{"formula": "20-µm-thick film of hexagonal (4H) carbon with a doping level of 4 × 10^15 cm^-3", "xc": "Quantum ESPRESSO (PBE)", "remark": "an upper limit", "log₁₀ tunnelling current density at breakdown [A/cm²]": -20}
{"formula": "20 µm of 4H-Al3GaN4, doped to 4e15 cm⁻³", "xc": "Band-to-band tunnelling model with HSE06 gap and PBE momentum matrix elements", "log₁₀ tunnelling current density at breakdown [A/cm²]": -13.9}
{"formula": "GaP with a thickness of 1.7 µm and a doping concentration of 1 × 10¹⁵ cm⁻³", "xc": "band-to-band tunnelling in the simulated diode, from HSE06-matched PBE bands", "remark": "an upper limit", "log₁₀ tunnelling current density at breakdown [A/cm²]": -20}
{"formula": "Ga2AsP with a thickness of 1.13 µm and a doping concentration of 1 × 10¹⁵ cm⁻³", "xc": "band-to-band tunnelling in the simulated diode, from HSE06-matched PBE bands", "remark": "an upper limit", "log₁₀ tunnelling current density at breakdown [A/cm²]": -20}
{"formula": "10-micron film of 2H BP doped to a level of 2 x 10^15 per cm³", "xc": "VASP (PBE)", "remark": "an upper limit", "log₁₀ tunnelling current density at breakdown [A/cm²]": -20}
{"formula": "10 µm of 3C-SiC, doped to 5e15 cm⁻³", "xc": "Band-to-band tunnelling model with HSE06 gap and PBE momentum matrix elements", "remark": "an upper limit", "log₁₀ tunnelling current density at breakdown [A/cm²]": -20}
{"formula": "GeSi with a thickness of 1.05 µm and a doping concentration of 1 × 10¹⁵ cm⁻³", "xc": "VASP (mBJ)", "remark": "an upper limit", "log₁₀ tunnelling current density at breakdown [A/cm²]": -20}
{"formula": "20 µm of 3C-BN, doped to 4e15 cm⁻³", "xc": "Quantum ESPRESSO (PBE)", "remark": "an upper limit", "log₁₀ tunnelling current density at breakdown [A/cm²]": -20}
{"formula": "(GeSi)(Si) with a dopant density of 1 × 10¹⁶ cm⁻³ over a thickness of 0.8 µm", "xc": "VASP (PBE)", "remark": "an upper limit", "log₁₀ tunnelling current density at breakdown [A/cm²]": -20}
{"formula": "Al3InAs4 with a dopant density of 3 × 10¹⁶ cm⁻³ over a thickness of 1.4 µm", "xc": "VASP (mBJ)", "remark": "an upper limit", "log₁₀ tunnelling current density at breakdown [A/cm²]": -20}
{"formula": "Al2Ga2As3Sb with a thickness of 1.12 µm and a doping concentration of 1 × 10¹⁵ cm⁻³", "xc": "band-to-band tunnelling in the simulated diode, from HSE06-matched PBE bands", "log₁₀ tunnelling current density at breakdown [A/cm²]": -11.7}
{"formula": "AlAs with a thickness of 1.05 µm and a doping concentration of 1 × 10¹⁵ cm⁻³", "xc": "VASP (mBJ)", "remark": "an upper limit", "log₁₀ tunnelling current density at breakdown [A/cm²]": -20}
{"formula": "Ga4As3P with a thickness of 0.95 µm and a doping concentration of 1 × 10¹⁵ cm⁻³", "xc": "VASP (mBJ)", "remark": "an upper limit", "log₁₀ tunnelling current density at breakdown [A/cm²]": -20}
{"formula": "1.15 µm of AlIn3P4, doped to 1e15 cm⁻³", "xc": "band-to-band tunnelling in the simulated diode, from HSE06-matched PBE bands", "remark": "an upper limit", "log₁₀ tunnelling current density at breakdown [A/cm²]": -20}
{"formula": "AlP with a thickness of 0.7 µm and a doping concentration of 1 × 10¹⁵ cm⁻³", "xc": "band-to-band tunnelling in the simulated diode, from HSE06-matched PBE bands", "remark": "an upper limit", "log₁₀ tunnelling current density at breakdown [A/cm²]": -20}
{"formula": "Al3InP4 with a dopant density of 3 × 10¹⁶ cm⁻³ over a thickness of 1.4 µm", "xc": "VASP (mBJ)", "remark": "an upper limit", "log₁₀ tunnelling current density at breakdown [A/cm²]": -20}